First-principles data

crystal & theory & mean V–neighbor distance (6 nearest neighbors) [Å] \\
\hline
B-divanadium pentoxide & HSE06 & 1.911 \\